Simulation summary

Calculations on Co3NiTe8 (space group R-3) with OFR2 (remark: doubtful: it includes the strain energy of another functional's geometry) yield an energy of mixing ΔE_mix (reference states: NiTe2 and CoTe2, both in space group Pa-3) of -2.015 meV/atom.